Calculated properties

[RPBE] h-boron nitride, Be_{B}–C_{B}, Cs-symmetric defect with net charge -1, using measured cell parameters: ⟨d(C–N)⟩ over 2 N neighbors of the defect C = 1.383 angstrom